Calculated properties

rhombohedral AgInS2 (R-3m) by HSE06 -> theoretical Eg^dir 0.86 eV [experiment: AgInS2 (tetragonal chalcopyrite, I-42d): band gap 1.87 eV]
monoclinic Ba5O4(O2) (Cm) by HSE06 -> theoretical Eg^dir 3.57 eV
tetragonal Ba3Sc2O5Te (P4/mmm) by r²SCAN -> theoretical Eg^dir 2.27 eV
NaLiY2O4 (C2) by PBEsol -> theoretical Eg^dir 4.33 eV
half-Heusler HfRhSb (F-43m) by HSE06 -> theoretical Eg^dir 2.18 eV
antiperovskite Mg3AsN (Pm-3m) by HSE06 -> theoretical Eg^dir 2.31 eV, density ρ 3.62 g/cm3, energy relative to the most stable decomposition products -50 meV per atom
rhombohedral TlGeBr3 (R-3) by HSE06 -> theoretical Eg^dir 4.07 eV
monoclinic CH3NH3SnBr3 (Pm) by HSE06 -> theoretical Eg^dir 1.27 eV
triclinic ordered NbOI0.5Br1.5 (P1) by HSE06 -> theoretical Eg^dir 1.92 eV
hexagonal Sr2CuAsS (P6_3/mmc) by HSE06 -> theoretical Eg^dir 1.57 eV, density ρ 4.68 g/cm3
cubic RuSeS (P2_13) by r2SCAN+rVV10 -> theoretical Eg^dir 0.99 eV
NOClF2 (P21/m) by r2SCAN+D4 -> theoretical Eg^dir 2.08 eV